[r²SCAN+U] Na2NiPdO4 [#10]: density = 5.39 g/cm³, energy above competing phases = -12 meV/atom
[r2SCAN] TaMoBe4 [#164]: density = 7.93 g/cm³, cohesive energy = 5.08 eV/atom, states at Fermi level = 0.32 per eV per atom